Simulation summary

At the r²SCAN+U level, Fe5O7 [Cm] shows a magnetisation of 0.40 T.